DFT results

layered hexagonal ZnO alloyed with Be (8.33% of the cation sublattice), flat layers imposed (in-plane lattice fixed to that of wurtzite (0001) at +1% biaxial strain, one Zn44Be4O48 special quasirandom structure) was studied in r2SCAN+rVV10 (remark: not checked against measurements), where its unit-cell dimension a equals 3.210 Å and its unit-cell parameter c equals 4.816 Å.

Within r2SCAN ΔSCF on r2SCAN+rVV10 geometries, a Cl atom (in Cl4Ta; bonded to Ta; one of 2 alike) of the adsorbed product of the step O-H* + TaCl5 → O-TaCl4* + HCl on (-111)-oriented monoclinic HfO2 after surface hydroxylation (2.3 × 10¹⁴ terminal and 2.3 × 10¹⁴ bridging OH groups/cm²) (surface coverage 0.76 nm⁻²) (remark: not checked against measurements; the product may have lower forms) is found to have a Cl 2p3/2 binding energy shift with respect to the mean Cl bonded to Ta in the free TaCl5 molecule (5 atoms) of -2.34 eV, a Cl 2p3/2 initial-state CLS relative to the Cl bonded to Ta in the free TaCl5 molecule, mean of 5 such atoms of -1.41 eV and a chlorine 2p3/2 shift, final-state (screening) part, relative to Cl bonded to Ta in gaseous TaCl5, averaged over 5 such atoms of -0.93 eV.

An O atom (neighbours Ga at 1.87 Å (which has 4 O), Zn at 1.91 Å (3 O), In at 2.18 Å (5 O), In at 2.48 Å (6 O); 2.47 Å from the defect) at an O vacancy (charge +2; the missing O was bonded to 2 In, 1 Ga and 1 Zn; nearest metals In at 2.3 Å, In at 2.3 Å, Ga at 2.3 Å, Zn at 2.4 Å and Ga at 3.6 Å) in amorphous In-Ga-Zn oxide (In:Ga:Zn = 3:2:1) was studied in DFT (r2SCAN) (remark: such values missed their lab check; a learned potential made the glass; includes a lasting rearrangement of the glass), where its C_Q(¹⁷O) equals -1.97 MHz and its EFG tensor asymmetry equals 0.25.

Ru(Me-amd)2(CO)2 adsorbed on Ru(0001) precovered with 15.7 Zn per nm² (1.59 nm² cell, Me-amd: N,N'-dimethylacetamidinate) was studied in optB88-vdW//rev-vdW-DF2 (remark: the same calculation in rev-vdW-DF2 missed its lab check on clean surfaces), where its adsorption energy E_ads (negative = bound) equals -0.79 eV.

The reaction 1/2 S2(g) → S(surface) on initially bare Nb(110), after adsorbing 9.8 S per nm² (0.92 nm² cell) was studied in rev-vdW-DF2//r2SCAN+rVV10 (remark: r2SCAN+rVV10 missed its lab check; a rebuilt layer, which a real surface needn't reach), where its ΔEr averaged over coverage from 0 to this value equals -3.52 eV and its average ΔE of reaction over the coverage range from 6.5 per nm² to the present coverage equals -2.84 eV.

A surface O atom (bonded to H and 2 Al, and to Ga of the adsorbate; 0.1 Å above the adsorbate-free surface's top heavy atom) beside the adsorbed product of the step O-H* + O-GaMe2* → (O)2GaMe* + CH4 (earlier: GaMe3 binds at O-H and loses Me as CH4) on hydroxylated (0001) surface of α-Al2O3 with a bridging OH density of 15.3 nm⁻² (surface coverage 0.73 nm⁻²) was studied in HSE06 ΔSCF on r2SCAN+rVV10 geometries (remark: its lab check passed, but had no case like this; the product may have lower forms), where its O 1s core ionization energy (relative to the vacuum level of the surface with no adsorbate, calibrated using one experimental peak) equals 536.92 eV and its ΔBE(O 1s) vs. the substrate peak equals 2.76 eV.

An O atom (neighbours Zn at 1.98 Å (which has 5 O), Zn at 2.02 Å (4 O), In at 2.20 Å (6 O), In at 2.33 Å (5 O)) in amorphous InGaZnO_x (In/Ga/Zn molar ratio 5/1/6) (undefected host, quenched structure no. 5, broadening width 1 eV, energies corrected to reproduce the experimental peak in ZnO) was studied in r2SCAN with half a core hole (remark: such values missed their lab check; a learned potential made the glass), where its oxygen K-edge absorption peak energy (5th of 5 peaks) equals 547.0 eV.

TiSi2 (No. 63) (C49 structure, axes a < c < b, uniaxial tension along [010], other stresses relaxed) was studied in DFT (r2SCAN), where its lateral strain in the [100] direction at 1% elongation equals -0.2 %, its lateral strain in the [100] direction at 2.5% elongation equals -0.4 %, its lateral strain in the [100] direction at 5% elongation equals -0.8 %, its lateral strain in the [100] direction at 7.5% elongation equals -1.2 %, its lateral strain in the [100] direction at 10% elongation equals -1.7 % and its lateral strain in the [100] direction at 12.5% elongation equals -2.0 %.